Q: What does r2SCAN+rVV10 give for the (10-13) surface of AlZr4N3 [P63/mmc]?
A: The surface energy is 2.3 J/m².